TiCl4 adsorbed on bare GaSb(110), coverage 0.63 per nm², intact / r2SCAN+rVV10 / net Bader charge on the adsorbate: -0.31 e / vacuum level shift on adsorption: 0.23 eV
CH<sub>2</sub>CC on Al-terminated Al<sub>3</sub>Ta(110) / rev-vdW-DF2 / net Bader charge on the adsorbate: -2.28 e / work function change on adsorption (one adsorbate per 1.4 nm²): -0.04 eV / highest harmonic wavenumber of the adsorbate: 3017 cm-1
SiH4 adsorbed on GaN(0001), with H on three in four of the top Ga atoms, intact molecule, surface coverage 0.95 nm^-2 / r2SCAN+rVV10 (remark: the slab has an unscreened polarization field) / net Bader charge on the adsorbate: 0.07 e / vacuum level shift on adsorption: -0.66 eV
Ru(CH<sub>3</sub>CH) adsorbate on Ru(10-11) / rev-vdW-DF2 / net Bader charge on the adsorbate: -0.24 e / work function change on adsorption (one adsorbate per 0.93 nm²): -0.73 eV / highest harmonic wavenumber of the adsorbate: 3001 cm-1